Computed values

Formula & Space group & Method & Remark & top zone-centre optical mode [cm⁻¹] \\
\hline
LaCaPS & R-3m & PET-MAD-S 1.6 (machine-learned potential) & without LO-TO splitting & 266 \\
Al$_{2}$Mn$_{3}$Si & Cmmm, orthorhombic & DFT-PBEsol & without LO-TO splitting & 378 \\
ScGeTaO$_{6}$ & P4$_{2}$nm, tetragonal & SevenNet-0 (machine-learned potential) & without LO-TO splitting & 786 \\
InCoRe & I4mm, tetragonal & DFT (r2SCAN) & without LO-TO splitting & 264 \\